DFT results

Task: estimate the HSE06 + SOC result for conduction electrons in Sn2PtFeTa2 [I-42d, tetragonal].
Answer: Seebeck coefficient (1e+18 cm⁻³ doping, 900 K) -665 μV/K, Seebeck coefficient (1e+19 cm⁻³ doping, 900 K) -475 μV/K, Seebeck coefficient (1e+20 cm⁻³ doping, 900 K) -284 μV/K and Seebeck coefficient (1e+21 cm⁻³ doping, 900 K) -136 μV/K

Task: estimate the r²SCAN + SOC result for conduction electrons in Sn2S3 (tin sesquisulfide) [P21/m, monoclinic] (remark: The undoped crystal's own electrons and holes change the coefficient by 10 μV/K or more up to 10¹⁸ per cm³ at 600 K and up to 10¹⁹ at 900 K, and the second set's often at heavier doping and lower temperature too. Those values hang on the gap, and on giving electrons and holes the same relaxation time. r2SCAN usually makes a gap too narrow. HSE06 gives these bands a gap of 0.95 eV).
Answer: Seebeck coefficient (1e+18 cm⁻³ doping, 900 K) -131 μV/K, Seebeck coefficient (1e+19 cm⁻³ doping, 900 K) -366 μV/K, Seebeck coefficient (1e+20 cm⁻³ doping, 900 K) -287 μV/K and Seebeck coefficient (1e+21 cm⁻³ doping, 900 K) -126 μV/K

Task: estimate the r²SCAN + SOC result for conduction electrons in Pt(SO4)2 (platinum(IV) sulfate) [C2/m, monoclinic].
Answer: Seebeck coefficient (1e+18 cm⁻³ doping, 900 K) -788 μV/K, Seebeck coefficient (1e+19 cm⁻³ doping, 900 K) -589 μV/K, Seebeck coefficient (1e+20 cm⁻³ doping, 900 K) -392 μV/K and Seebeck coefficient (1e+21 cm⁻³ doping, 900 K) -197 μV/K

Task: estimate the HSE06 + SOC result for free holes in chopinite magnesium phosphate [P21/c, monoclinic] (remark: The holes are so heavy that they may hop rather than move in bands, which the calculation assumes).
Answer: Seebeck coefficient (1e+18 cm⁻³ doping, 900 K) 848 μV/K, Seebeck coefficient (1e+19 cm⁻³ doping, 900 K) 649 μV/K, Seebeck coefficient (1e+20 cm⁻³ doping, 900 K) 451 μV/K and Seebeck coefficient (1e+21 cm⁻³ doping, 900 K) 250 μV/K

Q: What does HSE06 + SOC give for holes in SrCa2O3 [P-3m1]?
A: The Seebeck coefficient (1e+18 cm⁻³ doping, 900 K) is 820 μV/K, the Seebeck coefficient (1e+19 cm⁻³ doping, 900 K) is 622 μV/K, the Seebeck coefficient (1e+20 cm⁻³ doping, 900 K) is 424 μV/K and the Seebeck coefficient (1e+21 cm⁻³ doping, 900 K) is 236 μV/K.

Q: What does HSE06 + SOC give for free holes in MoCu2Te4 [I-42m, tetragonal]?
A: The Seebeck coefficient (1e+18 cm⁻³ doping, 900 K) is 285 μV/K, the Seebeck coefficient (1e+19 cm⁻³ doping, 900 K) is 403 μV/K, the Seebeck coefficient (1e+20 cm⁻³ doping, 900 K) is 242 μV/K and the Seebeck coefficient (1e+21 cm⁻³ doping, 900 K) is 105 μV/K.

Task: estimate the HSE06 + SOC result for conduction electrons in NaSbF6 (sodium hexafluoroantimonate) [Fm-3m, cubic].
Answer: Seebeck coefficient (1e+18 cm⁻³ doping, 900 K) -612 μV/K, Seebeck coefficient (1e+19 cm⁻³ doping, 900 K) -415 μV/K, Seebeck coefficient (1e+20 cm⁻³ doping, 900 K) -223 μV/K and Seebeck coefficient (1e+21 cm⁻³ doping, 900 K) -74 μV/K

Task: estimate the r²SCAN + SOC result for conduction electrons in double perovskite NbLuCa2O6.
Answer: Seebeck coefficient (1e+18 cm⁻³ doping, 900 K) -780 μV/K, Seebeck coefficient (1e+19 cm⁻³ doping, 900 K) -582 μV/K, Seebeck coefficient (1e+20 cm⁻³ doping, 900 K) -386 μV/K and Seebeck coefficient (1e+21 cm⁻³ doping, 900 K) -198 μV/K

Task: estimate the HSE06 + SOC result for electrons in Bi2Al4O9 [Pbam].
Answer: Seebeck coefficient (1e+18 cm⁻³ doping, 900 K) -600 μV/K, Seebeck coefficient (1e+19 cm⁻³ doping, 900 K) -402 μV/K, Seebeck coefficient (1e+20 cm⁻³ doping, 900 K) -215 μV/K and Seebeck coefficient (1e+21 cm⁻³ doping, 900 K) -83 μV/K

Q: What does r²SCAN + SOC give for holes in Sc2Se3 [R-3] (remark: The undoped crystal's own electrons and holes change the coefficient by 10 μV/K or more up to 10¹⁸ per cm³ at 900 K, and the second set's often at heavier doping and lower temperature too. Those values hang on the gap, and on giving electrons and holes the same relaxation time. r2SCAN usually makes a gap too narrow. HSE06 gives these bands a gap of 1.68 eV)?
A: The Seebeck coefficient (1e+18 cm⁻³ doping, 900 K) is 584 μV/K, the Seebeck coefficient (1e+19 cm⁻³ doping, 900 K) is 406 μV/K, the Seebeck coefficient (1e+20 cm⁻³ doping, 900 K) is 223 μV/K and the Seebeck coefficient (1e+21 cm⁻³ doping, 900 K) is 94 μV/K.

Task: estimate the r²SCAN + SOC result for electrons in DyBi2O4I [P4/mmm].
Answer: Seebeck coefficient (1e+18 cm⁻³ doping, 900 K) -476 μV/K, Seebeck coefficient (1e+19 cm⁻³ doping, 900 K) -281 μV/K and Seebeck coefficient (1e+20 cm⁻³ doping, 900 K) -112 μV/K

Q: What does r²SCAN + SOC give for electrons in BaSr(SeO4)2 [R-3]?
A: The Seebeck coefficient (1e+18 cm⁻³ doping, 900 K) is -562 μV/K, the Seebeck coefficient (1e+19 cm⁻³ doping, 900 K) is -365 μV/K and the Seebeck coefficient (1e+20 cm⁻³ doping, 900 K) is -179 μV/K.